With LDA, we obtain for ordered Sn0.1Si0.4Ge0.5 (Cm) (under uniaxial strain of +3% in the [001] direction) an atomic volume of 22 Å³ per atom.